DFT results

rev-vdW-DF2 run on Al(CH3)3 adsorbed on Al/Sc-terminated Al3Sc(111) precovered with 2.5 Me-amd per nm², 2.03 nm² cell, Me-amd: N,N'-dimethylacetamidinate (remark: this method missed its lab check on clean surfaces; the layer rearranges into a higher form than its reference, and a lower one may exist) finished: energy of adsorption (negative = exothermic) = -1.02 eV
r²SCAN+rVV10//rev-vdW-DF2 run on F adatom on Rh(100) (remark: the same calculation in rev-vdW-DF2 missed its lab check) finished: energy of adsorption (negative = exothermic) = -3.99 eV, E_f (vs. HF(g), H2(g)) = -0.32 eV
r²SCAN+rVV10//rev-vdW-DF2 run on Al(CH3CH(CH2)CH3)Cl2 adsorbed on Al-terminated D023-ZrAl3(110) (remark: the same calculation in rev-vdW-DF2 missed its lab check) finished: energy of adsorption (negative = exothermic) = -2.19 eV, formation energy relative to Al(s), CH4(g), HCl(g) and H2(g) = -1.55 eV
r²SCAN+rVV10//rev-vdW-DF2 run on AlCl3 adsorbed on Al-terminated RuAl(100) precovered with 1.9 chd per nm², 1.61 nm² cell, chd: 1,3-cyclohexadiene (remark: the same calculation in rev-vdW-DF2 missed its lab check on clean surfaces) finished: energy of adsorption (negative = exothermic) = -2.84 eV